Within r2SCAN+rVV10, W at an interstitial site (W_i) in zinc-blende InAs (No. 216) (remark: this charge state isn't settled) is found to have a dNN(W–As) at q = +3 of 2.53 Å.
Within r2SCAN, a W-for-Ga substitution (W_Ga) in zinc-blende GaAs (No. 216) is found to have a dNN(W–As) at q = +1 of 2.47 Å, an off-centre displacement of the W atom at charge +1 of 0.06 Å, a dNN(W–As) at q = -1 of 2.40 Å and an off-centre displacement of the W atom at charge -1 of 0.01 Å.